Compound  Space group  Theory  Result
Mn2CrO4  P-1  r²SCAN+U  mean Bader effective charge QB of Mn 1.66 e; mean Bader effective charge QB of Cr 1.86 e; mean Bader effective charge QB of O -1.29 e
CaCo4Ge6  I-42m  r2SCAN  mean Bader effective charge QB of Ca 1.36 e; mean Bader effective charge QB of Co -0.32 e; mean Bader effective charge QB of Ge -0.01 e
BaIr4As12  Im-3  r2SCAN  mean Bader effective charge QB of Ba 1.30 e; mean Bader effective charge QB of Ir -0.33 e; mean Bader effective charge QB of As 0.00 e
CaPdPtGa2  I-4m2  r2SCAN  mean Bader effective charge QB of Ca 1.44 e; mean Bader effective charge QB of Pd -0.59 e; mean Bader effective charge QB of Pt -1.10 e; mean Bader effective charge QB of Ga 0.12 e
Na4OBr2  I4/mmm  r2SCAN  mean Bader effective charge QB of Na 0.86 e; mean Bader effective charge QB of O -1.61 e; mean Bader effective charge QB of Br -0.90 e
NiRh2F11  Iba2  r²SCAN+U+rVV10  mean Bader effective charge QB of Ni 1.56 e; mean Bader effective charge QB of Rh 2.14 e; mean Bader effective charge QB of F -0.53 e
Hf5Sn3  P6_3/mcm  r2SCAN  mean Bader effective charge QB of Hf 1.03 e; mean Bader effective charge QB of Sn -1.71 e
Sc2Si  Pnma  r2SCAN  mean Bader effective charge QB of Sc 1.31 e; mean Bader effective charge QB of Si -2.62 e
Zr2Co3  Fdd2  r2SCAN  mean Bader effective charge QB of Zr 1.42 e; mean Bader effective charge QB of Co -0.95 e
SrMgIr  Pnma  r2SCAN  mean Bader effective charge QB of Sr 1.25 e; mean Bader effective charge QB of Mg 1.44 e; mean Bader effective charge QB of Ir -2.70 e
BaTe4O9  C2/c  r2SCAN  mean Bader effective charge QB of Ba 1.69 e; mean Bader effective charge QB of Te 2.38 e; mean Bader effective charge QB of O -1.24 e
calcium tetraborate  Pmn2_1  r2SCAN  mean Bader effective charge QB of Ca 1.69 e; mean Bader effective charge QB of B 2.44 e; mean Bader effective charge QB of O -1.63 e
Y6Ga2Al  Immm  r2SCAN  mean Bader effective charge QB of Y 1.12 e; mean Bader effective charge QB of Ga -2.12 e; mean Bader effective charge QB of Al -2.48 e
BaLuCuTe2Se  Cmcm  r²SCAN+rVV10  mean Bader effective charge QB of Ba 1.41 e; mean Bader effective charge QB of Lu 1.84 e; mean Bader effective charge QB of Cu 0.25 e; mean Bader effective charge QB of Te -1.15 e; mean Bader effective charge QB of Se -1.20 e
CeAcN2I  P2_1/m  r²SCAN+rVV10  mean Bader effective charge QB of Ce 1.97 e; mean Bader effective charge QB of Ac 2.01 e; mean Bader effective charge QB of N -1.60 e; mean Bader effective charge QB of I -0.77 e
La7TcBr12  R-3  r²SCAN+rVV10  mean Bader effective charge QB of La 1.58 e; mean Bader effective charge QB of Tc -2.21 e; mean Bader effective charge QB of Br -0.74 e